{"formula": "ordered Sn0.5Si0.5C", "sg": "P3m1", "case": "-1.5% biaxial strain in the (0001) plane", "xc": "MACE-MPA-0 (machine-learned potential)", "remark": "without LO-TO splitting", "top zone-centre optical mode [1/cm]": 714}
{"formula": "GePb2S3", "sg": "P-3m1", "xc": "SevenNet-l3i5 (machine-learned potential)", "remark": "without LO-TO splitting", "top zone-centre optical mode [1/cm]": 245}
{"formula": "RbOH", "sg": "Cmcm", "xc": "r2SCAN", "remark": "without LO-TO splitting", "top zone-centre optical mode [1/cm]": 3792}
{"formula": "MgO3Zn2", "sg": "P3m1", "case": "-0.75% biaxial strain in the (0001) plane", "xc": "rigid-ion Morse (force field)", "remark": "without LO-TO splitting", "top zone-centre optical mode [1/cm]": 692}